Computed values

Q: What does DFT (PBEsol) give for In4AlP5 in I-4m2 (remark: doubtful)?
A: The mean high-frequency relative permittivity is 10.55 and the polarization-averaged long-wavelength refractive index is 3.248.